DFT results

Task: estimate the rev-vdW-DF2 result for the band of the Hf-N stretch of N bonded to two C and Hf (mixed with the rock of CH3 bonded to N; symmetric N-C stretch of CH3 bonded to N; 2 modes per cell) at the reacting site after the step B-O-H* + Hf(NMe2)4 → B-O-Hf(NMe2)3* + HNMe2 (earlier: BCl3 binds at O-H and loses Cl as HCl, then H2O replaces the grafted group's Cl with OH, releasing HCl (twice)) on (101) surface of α-cristobalite SiO$_2$ with 4.9 Q³ silanols/nm² (1.6 nm² cell) (remark: such values missed their lab check in r2SCAN+rVV10; the product may have lower forms).
Answer: harmonic freq. (intensity-weighted avg.) 523 cm⁻¹